DFT results

## AlPt5Zr (space group P4/mmm)
r²SCAN results
calculated E_g^SOC: 0.00 eV

## beta-Sb2Te3 (space group C2/m)
HSE06 results
calculated E_g^SOC: 0.00 eV
lab value: Sb2Te3 (phase not stated): band gap = 0.3 eV (approximate value, p-type)

## Al3Pd2CoHf3 (space group P-62m)
r²SCAN results
calculated E_g^SOC: 0.00 eV

## Zr2PdTe4 (space group C2/m)
r2SCAN+rVV10 results
calculated E_g^SOC: 0.00 eV

## Au2PdIrBa6 (space group R3)
r²SCAN results
calculated E_g^SOC: 0.00 eV

## In3LaTe4 (space group R-3m)
HSE06 results
calculated E_g^SOC: 0.00 eV

## Ir2SrGeSi (space group P4/nmm)
r²SCAN results
calculated E_g^SOC: 0.00 eV

## Pt3La2Si5 (space group Ibam)
r²SCAN results
calculated E_g^SOC: 0.00 eV

## PtNiScY (space group F-43m)
r²SCAN results
calculated E_g^SOC: 0.00 eV

## Zn2Ag2Ba3Sb4 (space group P-3m1)
HSE06 results
calculated E_g^SOC: 0.00 eV

## Sc2BiN (space group P4/nmm)
HSE06 results
calculated E_g^SOC: 0.00 eV

## GaAuLaCa (space group F-43m)
r²SCAN results
calculated E_g^SOC: 0.00 eV

## Ca2Pd3Sb2 (space group C2/m)
r²SCAN results
calculated E_g^SOC: 0.00 eV

## Y2MgIr2 (space group Immm)
r²SCAN results
calculated E_g^SOC: 0.00 eV

## BiLa4NS2 (space group Cmcm)
HSE06 results
calculated E_g^SOC: 0.00 eV

## Sn2AgCaS4 (space group P2/m)
r²SCAN results
calculated E_g^SOC: 0.00 eV